DFT results

1. β-lead monoxide in Pbcm, No. 57: PBE+D3(BJ) formation energy from the elements -1.13 eV/atom [measured: formation enthalpy -1.13 eV/atom (298 K, yellow form)]
2. Ti2NbN3 in Pmmm, No. 47: r²SCAN formation energy from the elements -1.70 eV/atom
3. NaYZnN2 in I4mm, No. 107: PET-OMAD-S (machine-learned potential) formation energy from the elements -0.64 eV/atom
4. theta-aluminum oxide: PBE+D3(BJ) (remark: doubtful: it includes the strain energy of another functional's geometry) formation energy from the elements -3.06 eV/atom [measured: Al2O3 (phase not stated): formation enthalpy -400 kcal/mol (approximate value)]
5. TiTaRu2Al2 in Pmm2, No. 25: GGA-PBE (remark: doubtful: it includes the strain energy of another functional's geometry) formation energy from the elements -0.43 eV/atom
6. PtPdCo2Si4 in Pm, No. 6: GGA-PBE formation energy from the elements -0.59 eV/atom
7. Hf2TiC3 in Immm, No. 71: GGA-PBE (remark: doubtful: it includes the strain energy of another functional's geometry) formation energy from the elements -0.98 eV/atom
8. HgSbAsO6 in P312: SevenNet-l3i5+D3(BJ) (machine-learned potential) formation energy from the elements -1.14 eV/atom
9. In2BAs3 in P3m1, No. 156: PET-OMat-S (machine-learned potential) formation energy from the elements 0.16 eV/atom
10. Ni2Pt4Si3 in Amm2, No. 38: MACE-MPA-0 (machine-learned potential) formation energy from the elements -0.57 eV/atom
11. TiMoWSnS8 in P-1, No. 2: DFT-LDA (remark: doubtful: it includes the strain energy of another functional's geometry) formation energy from the elements -0.81 eV/atom
12. ordered InP0.5As0.5 in Pmn21, No. 31: SCAN (remark: doubtful: it includes the strain energy of another functional's geometry) formation energy from the elements -0.34 eV/atom
13. 3R-tungsten disulphide, two-dimensional structure, 1-layer: optB88-vdW (remark: doubtful: it includes the strain energy of another functional's geometry) formation energy from the elements -0.94 eV/atom
14. MgHgZn4O6 in Cm, No. 8: r²SCAN (remark: doubtful: it includes the strain energy of another functional's geometry) formation energy from the elements -1.59 eV/atom
15. Sn3GeSi2 in Imm2, No. 44: GGA-PBE formation energy from the elements 0.13 eV/atom
16. V6Bi3Sb in R3m, No. 160: GGA-PBEsol formation energy from the elements 0.04 eV/atom